Calculated properties

* SrAgSn$_{2}$ (Cmcm): r²SCAN interband ε$_{2}$ at 0.5 eV 25, interband ε$_{2}$ at 0.75 eV 18, interband ε$_{2}$ at 1 eV 21, interband ε$_{2}$ at 1.25 eV 15, interband ε$_{2}$ at 1.5 eV 13, interband ε$_{2}$ at 2 eV 12
* La$_{2}$PtGe$_{2}$ (C2/m): r²SCAN interband ε$_{2}$ at 0.5 eV 42, interband ε$_{2}$ at 0.75 eV 31, interband ε$_{2}$ at 1 eV 20, interband ε$_{2}$ at 1.25 eV 16, interband ε$_{2}$ at 1.5 eV 17, interband ε$_{2}$ at 2 eV 16